Formula	Symmetry	Method	Surface energy γ [J m⁻²]
MgPtIn(112) surface	Pnma, No. 62	r2SCAN	0.96